Calculated properties

La2Ta2O7Cl2 [C2/m, no. 12], face: (0 1 0) by r2SCAN => area fraction of {010} facets in the Wulff shape 0.0 %